Within PET-OMat-S+D3(BJ) (machine-learned potential), an isolated sheet of MoWSe<sub>4</sub> (space group No. 59) (2 layers thick) is found to have a cleavage energy of 0.57 J/m2.
An isolated sheet of PtSnSe<sub>4</sub> (space group No. 10) (2 layers thick) was studied in LDA, where its cleavage energy equals 0.28 J/m2.
An isolated sheet of alpha-tin(II) oxide (space group No. 129) (5 layers thick) was studied in optB88-vdW, where its cleavage energy equals 0.48 J/m2.
Within PET-OMAD-S+D3(BJ) (machine-learned potential), an isolated sheet of cadmium dichloride (space group No. 166) (2 layers thick) is found to have a cleavage energy of 0.29 J/m2.
Within PBE+D3(BJ), an isolated sheet of HfSSe (space group No. 156) (4 layers thick) is found to have a cleavage energy of 0.43 J/m2.
Within PET-MAD-S 1.6+D3(BJ) (machine-learned potential), an isolated sheet of SnPbO<sub>2</sub> (space group No. 129) (2 layers thick) is found to have a cleavage energy of 0.40 J/m2.
Within PET-OMAD-S+D3(BJ) (machine-learned potential), an isolated sheet of BiScSb<sub>2</sub>Te<sub>6</sub> (space group No. 6) (2 layers thick) is found to have a cleavage energy of 0.74 J/m2.
Within r2SCAN+D4, an isolated sheet of BiSbTe<sub>3</sub> (space group No. 166) (1L) is found to have a cleavage energy of 0.26 J/m2.